First-principles data

CaBiAsO6 in P312, +1% biaxial strain in the (11-20) plane by r2SCAN (remark: without LO-TO splitting) => top optical phonon 657 cm-1
ordered In$_{0.75}$Ga$_{0.25}$Se$_{0.25}$S$_{0.75}$ in Pm, ε$_{biax}$ = -3% in the (001) plane, all other strains zero by HSE06 (remark: without LO-TO splitting) => top optical phonon 356 cm-1